Calculated properties

crystal	symmetry	case	method	minimum optical phonon frequency ω_min at the Γ point (imaginary modes negative) [cm⁻¹]
V2MoCr	#225	[110] axis strained by +1.5%, remaining dimensions unchanged	r2SCAN	232.9